| Compound | Symmetry | Method | Width of the hyperbolic range of photon energy [eV] | Chroma C* | Lightness L* | Redness a* | Yellowness b* | Least plasma energy over polarisations [eV] |
|---|---|---|---|---|---|---|---|---|
| orthorhombic RhO₂ | Pbcn | r2SCAN+rVV10 | 0.00 | 4 | 64 | 3 | 3 | 1.14 |
| orthorhombic Hf₃AlN | Cmcm | r²SCAN | 0.00 | 3 | 75 | 0.00 | 3 | 1.86 |